Computed values

At the r²SCAN+U+rVV10 level, Cr3VO6 (R-3) shows a shear modulus of 114 GPa and a Young's modulus of 296 GPa.